{"compound": "AlBP2", "space_group": "C2/m", "method": "rVV10", "D(E) averaged from about 0.4 eV below to about 0.4 eV above E_F [states/eV per atom]": 0.050}
{"compound": "HfZrN2", "space_group": "P-3m1, No. 164", "method": "GGA-PBEsol", "D(E) averaged from about 0.4 eV below to about 0.4 eV above E_F [states/eV per atom]": 0.247}